First-principles data

HSE06 (partly with r2SCAN force constants) + T-matrix and Boltzmann transport gives an As dopant on a C site (AsC) in 4H-SiC (4H polytype, hexagonal (h) C site, charge +1, no free-carrier scattering, 1e20 defects/cm³, 300 K, relaxation-time approximation) (remark: the same calculation in r2SCAN missed its lab check on dopants that give free carriers; the defect's scattering is probably a little low) a 50% accumulation frequency of the lattice thermal conductivity of 2.6 THz and a cutoff phonon mean free path for 50% accumulation of κ_lat of 1700 nm.